Computed values

## BaPbRuGe2 in I4mm
LDA results
density of states within about 0.2 eV of the Fermi level: 0.630 states/eV per atom

## Bi4 Cd5 Sr1 in P-3m1
vdW-DF-cx results
density of states within about 0.2 eV of the Fermi level: 0.272 states/eV per atom

## MnPd2Li in Fm-3m
WC results
density of states within about 0.2 eV of the Fermi level: 0.293 states/eV per atom
mean Fermi velocity: 6.417 10⁵ m/s
spin polarisation near the Fermi level: -5.25 %
largest spin moment on one atom: 3.727 μB

## Ca1 Ni1 Si2 in Cmmm
TM results
density of states within about 0.2 eV of the Fermi level: 0.397 states/eV per atom
energy relative to the Cmcm structure: 26.30 meV/atom

## Nb2 Sn1 in P6_3/mmc
r2SCAN results
density of states within about 0.2 eV of the Fermi level: 0.896 states/eV per atom

## GaPbBi2 in Fm-3m, on the lattice of GaSnBi2
LDA (VWN) results
remark: doubtful
density of states within about 0.2 eV of the Fermi level: 0.656 states/eV per atom
mean Fermi velocity: 9.420 10⁵ m/s

## La2RhIn4Pb2 in I4/mmm, on the lattice of La2RhIn4Ge2
PBEsol results
density of states within about 0.2 eV of the Fermi level: 0.384 states/eV per atom
shear modulus (Hill average): 35.66 GPa
Young's modulus (Hill average): 96.41 GPa
elastic constant C11: 172.8 GPa
elastic constant C12: 81.24 GPa
elastic constant C13: 67.18 GPa

## Cl3 Pu1 in P6_3/m
r2SCAN results
remark: doubtful
density of states within about 0.2 eV of the Fermi level: 1.193 states/eV per atom
spin polarisation near the Fermi level: 100 %

## Ge1 Ni1 Ta1 in P-62m
PBEsol results
density of states within about 0.2 eV of the Fermi level: 0.757 states/eV per atom
energy relative to the Pnma structure: 82.87 meV/atom

## Co2 Ni1 Sn1 in P4/mmm, in the unit cell of Pd2NiSn
optB86b-vdW results
density of states within about 0.2 eV of the Fermi level: 1.755 states/eV per atom
mean Fermi velocity: 1.309 10⁵ m/s
spin polarisation near the Fermi level: -76.17 %
largest spin moment on one atom: 1.185 μB

## In1 Li7 in P-1
HSE06 results
density of states within about 0.2 eV of the Fermi level: 0.291 states/eV per atom
shear modulus (Hill average): 9.17 GPa
Young's modulus (Hill average): 23.65 GPa
Poisson's ratio (Hill average): 0.290
longitudinal speed of sound in a polycrystal: 4.187 km/s
transverse speed of sound in a polycrystal: 2.277 km/s

## Ni1 Ru1 Sc4 in I422, pressure: 4 GPa
HSE06 results
density of states within about 0.2 eV of the Fermi level: 0.710 states/eV per atom
shear modulus (Hill average): 21.10 GPa
Young's modulus (Hill average): 59.48 GPa
elastic constant C11: 158.8 GPa
elastic constant C12: 119.8 GPa
elastic constant C13: 58.07 GPa

## TaSbRh6 in P4/mmm, -2.4% uniaxial strain along [110]
PBEsol results
density of states within about 0.2 eV of the Fermi level: 0.609 states/eV per atom
energy relative to the unstrained cell: 10.88 meV/atom
uniaxial stress, positive in tension: -10.31 GPa

## Ni2CuAl3 in P3m1, on the lattice of Ni2AgAl3
HSE03 results
density of states within about 0.2 eV of the Fermi level: 0.310 states/eV per atom

## As2 Hf1 Sn2 Zr3 in P3m1
r2SCAN-L results
density of states within about 0.2 eV of the Fermi level: 0.729 states/eV per atom

## NbZn4 in R-3m, on the lattice of NbAu4
r2SCAN results
density of states within about 0.2 eV of the Fermi level: 0.592 states/eV per atom

## zeta′-Au5Sn, ε_biax = -3% in the (11-20) plane
PBEsol results
density of states within about 0.2 eV of the Fermi level: 0.292 states/eV per atom
mean in-plane stress, positive in tension: -3.777 GPa

## Hf3Si in Cmcm
LAK results
density of states within about 0.2 eV of the Fermi level: 0.500 states/eV per atom

## Hf5RhCo4 in P4/mmm
PBEsol results
density of states within about 0.2 eV of the Fermi level: 0.988 states/eV per atom

## Cr3 Fe1 Ta2 in R-3m
LDA results
density of states within about 0.2 eV of the Fermi level: 1.384 states/eV per atom
spin polarisation near the Fermi level: 16.47 %
largest spin moment on one atom: 1.015 μB

## C2 Mg2 Ta1 Ti3 in P3m1
SCAN results
density of states within about 0.2 eV of the Fermi level: 0.712 states/eV per atom

## B1 Cr2 in I4/mcm, ε_biax = +1% in the (001) plane
r2SCAN+rVV10 results
density of states within about 0.2 eV of the Fermi level: 0.773 states/eV per atom
energy relative to the unstrained cell: 3.388 meV/atom
mean in-plane stress, positive in tension: 5.575 GPa

## Ga2 Mo1 Ti2 in P4/mbm
r2SCAN results
density of states within about 0.2 eV of the Fermi level: 0.607 states/eV per atom

## Fe2 Ge2 Y1 in I4/mmm
LDA (VWN) results
density of states within about 0.2 eV of the Fermi level: 1.026 states/eV per atom
spin polarisation near the Fermi level: -35.12 %
largest spin moment on one atom: 0.363 μB

## YHfPt6 in P4/mmm
r2SCAN results
density of states within about 0.2 eV of the Fermi level: 0.445 states/eV per atom

## S in P4_2/mnm, pressure: 4 GPa
r2SCAN+D3(BJ)+SOC results
remark: doubtful
density of states within about 0.2 eV of the Fermi level: 0.515 states/eV per atom

## Co3 Ti5 in P4/mmm, pressure: 9 GPa
r2SCAN results
density of states within about 0.2 eV of the Fermi level: 0.681 states/eV per atom
spin polarisation near the Fermi level: 21.57 %
largest spin moment on one atom: 1.205 μB

## β1-Cu3Al in Fm-3m, +1% uniaxial strain along [111]
SCAN results
density of states within about 0.2 eV of the Fermi level: 0.256 states/eV per atom
mean Fermi velocity: 12.20 10⁵ m/s

## CrTi3C2N2 in P3m1, on the lattice of CrMo3C2N2
WC results
density of states within about 0.2 eV of the Fermi level: 0.461 states/eV per atom

## Ta3W2CN4 in P3m1, on the lattice of Ta3Zr2CN4
r2SCAN+SOC results
density of states within about 0.2 eV of the Fermi level: 0.218 states/eV per atom

## As2 Sb1 Sc4 Se1 in P2/m, ε_biax = +1.2% in the (001) plane
r2SCAN results
density of states within about 0.2 eV of the Fermi level: 0.289 states/eV per atom
energy relative to the unstrained cell: 2.888 meV/atom
mean in-plane stress, positive in tension: 1.814 GPa

## Hf3TiN2 in Amm2, +1% biaxial strain in the (001) plane, other dimensions held
PBEsol results
density of states within about 0.2 eV of the Fermi level: 0.450 states/eV per atom
energy relative to the unstrained cell: 4.542 meV/atom
mean in-plane stress, positive in tension: 5.109 GPa